{"formula": "Tl in Cu at 650 K", "xc": "DFT-r2SCAN", "free energy of segregation to grain boundaries [eV]": -0.710, "segregation energy at the deepest site [eV]": -1.13, "volume added per dissolved atom [Å³]": 12.2}
{"formula": "Pb in the Cu matrix (T = 450 K)", "xc": "DFT-r2SCAN", "free energy of segregation to grain boundaries [eV]": -0.906, "segregation energy at the deepest site [eV]": -1.33, "volume added per dissolved atom [Å³]": 14.3}
{"formula": "N in Ag at 550 K", "xc": "DFT-r2SCAN", "free energy of segregation to grain boundaries [eV]": -0.269, "segregation energy at the deepest site [eV]": -0.578, "volume added per dissolved atom [Å³]": 11.4}
{"formula": "Os in the Cu matrix (T = 500 K)", "xc": "DFT-r2SCAN", "free energy of segregation to grain boundaries [eV]": -0.167, "segregation energy at the deepest site [eV]": -0.255, "volume added per dissolved atom [Å³]": 3.76}
{"formula": "La in the Cu matrix (T = 550 K)", "xc": "DFT-r2SCAN", "free energy of segregation to grain boundaries [eV]": -1.92, "segregation energy at the deepest site [eV]": -2.42, "volume added per dissolved atom [Å³]": 22.4}
{"formula": "Mg in the Al matrix (T = 550 K)", "xc": "DFT-r2SCAN", "free energy of segregation to grain boundaries [eV]": -0.323, "segregation energy at the deepest site [eV]": -0.421, "volume added per dissolved atom [Å³]": 5.55}
{"formula": "As in Cu at 850 K", "xc": "DFT-r2SCAN", "free energy of segregation to grain boundaries [eV]": -0.585, "segregation energy at the deepest site [eV]": -0.862, "volume added per dissolved atom [Å³]": 5.12}
{"formula": "Si in the Cu matrix (T = 700 K)", "xc": "DFT-r2SCAN", "free energy of segregation to grain boundaries [eV]": -0.410, "segregation energy at the deepest site [eV]": -0.515, "volume added per dissolved atom [Å³]": 0.768}